When PbTiO3 (P4mm) is measured, the electronic permittivity is 7 (300 K). When PbTiO3 (tetragonal, P4mm) is measured, the refractive index is 2.75 (at 589 nm). PbTiO3 (C2/m) was studied in r2SCAN+rVV10 shifted to the HSE06 gap, where its static index of refraction (electronic only) equals 2.24, its high-frequency dielectric constant ε∞ equals 5.04, its refractive index at 589 nm equals 2.34, its birefringence Δn at long wavelengths equals 0.133, its 589 nm birefringence equals 0.156 and its V-number equals 19. ZnAgSc (P6_3/mmc) was studied in r2SCAN, where its reflectance at a wavelength of 450 nm equals 50 %, its reflectance at a wavelength of 550 nm equals 53 %, its reflectance at a wavelength of 633 nm equals 57 % and its reflectance at a wavelength of 650 nm equals 59 %. Within r2SCAN, CoLa2CaBa (P4/mmm) is found to have a cobalt 3d occupation number per atom of 8.0 and an EF-referenced center of mass of the occupied Co 3d partial DOS of -1.66 eV. Within r2SCAN, Al3Rh2Sr (Cmcm) is found to have a (ρλ)_max (worst transport axis) of 26.4 ×10⁻¹⁶ Ω m². Within r2SCAN+SOC, Ag2LiSbCl6 (R3) is found to have an energy separation of the spin-split valence bands of 43 meV, a conduction-electron spin splitting of 46 meV and a k-linear conduction-band spin-splitting coefficient of 0.32 eV Å. Within r2SCAN, FeCrN2 (I-42d) is found to have a reflectance at a wavelength of 450 nm of 40 %, a reflectance at a wavelength of 550 nm of 40 %, a reflectance at a wavelength of 633 nm of 39 % and a reflectance at a wavelength of 650 nm of 38 %. Within r2SCAN+rVV10, InKSe (Cmcm) is found to have an energy above the hull (EAH) of 0.0 meV per atom, an E_coh of 3.07 eV atom⁻¹ and a crystal density of 4.18 g/cm³. Within r2SCAN, RhNbMnSe4 (Cm) is found to have a largest sphere-integrated spin magnetic moment of 4.22 μ_B.